{"compound": "Rh2Sc3Si3", "space_group": "Cmcm", "method": "r2SCAN", "shear modulus [GPa]": 78.2, "Young's modulus [GPa]": 197, "Poisson ratio": 0.26, "density [g/cm³]": 5.29, "hydrostatic bulk modulus [GPa]": 138, "universal anisotropy index": 0.10}
{"compound": "CuO6Pd3", "space_group": "Cmmm", "method": "r2SCAN+U", "nearest neighbours (Pd–O) [Å]": 1.94, "nearest neighbours (Cu–O) [Å]": 2.10}
{"compound": "CoMn2Ti3", "space_group": "P4/mmm", "method": "r2SCAN", "permittivity at 633 nm (ε1)": 9.2, "permittivity at 633 nm (ε2)": 24}
{"compound": "AgK2S8U3", "space_group": "Cm", "method": "r2SCAN+rVV10", "net magnetic moment [μB/atom]": 0.36}
{"compound": "GaNb8", "space_group": "Fmmm", "method": "r2SCAN", "interband ε2 (3 eV)": 15, "interband ε2 (5 eV)": 15}
{"compound": "Ga7La3Ru2", "space_group": "Cmmm", "method": "r2SCAN", "interband ε2 (3 eV)": 14, "interband ε2 (5 eV)": 8.1}
{"compound": "ordered Ge0.1875Si0.8125", "space_group": "P1", "method": "r2SCAN shifted to the HSE06 gap", "refractive index at long wavelengths": 3.39, "electronic permittivity": 11.5, "refractive index at 589 nm": 3.86, "birefringence at long wavelengths": 0.001, "birefringence at 589 nm": 0.007, "onset of direct absorption at 1 per μm [eV]": 2.63}
{"compound": "IrO4Rb2Tl", "space_group": "I-4m2", "method": "r2SCAN", "site moments (Ir) [μB]": 0.68, "site moments (O) [μB]": 0.21}
{"compound": "CuGaO4Rh", "space_group": "P4122", "method": "r2SCAN+U", "mean Bader basin volume (Cu) [Å³]": 11.3, "mean Bader basin volume (Ga) [Å³]": 6.9, "mean Bader basin volume (Rh) [Å³]": 11.4, "mean Bader basin volume (O) [Å³]": 11.0}
{"compound": "BaK2O7Ta2", "space_group": "I4/mmm", "method": "r2SCAN", "bulk modulus [GPa]": 110}
{"compound": "Cs5IO6", "space_group": "C2/m", "method": "r2SCAN", "mean Bader basin volume (Cs) [Å³]": 34.2, "mean Bader basin volume (I) [Å³]": 8.9, "mean Bader basin volume (O) [Å³]": 15.9}
{"compound": "FeO9P3", "space_group": "P-1", "method": "r2SCAN+U", "formation energy [eV/atom]": -2.24}